| Crystal | Symmetry | System | Functional | Softest optical mode frequency at q = 0 (negative if unstable) [1/cm] |
|---|---|---|---|---|
| In4Al2AsSb5 | P3m1 | -2% biaxial strain in the (0001) plane | PET-OMat-S (machine-learned potential) | 23.39 |